At the DFT-HSE06 level, a Ga antisite on the N site in GaN (charge +1, spin 3/2, about C3v symmetry, nucleus: Ga with 4 N at 1.92 to 1.96 Å, 4.94 Å from the atom with the most spin, mean of 3 alike) (remark: the isotropic part lacks core polarization) shows a gallium-69 contact hyperfine constant of 7.28 MHz and a ⁶⁹Ga anisotropic hyperfine parameter b (A∥ = a + 2b) of 1.36 MHz.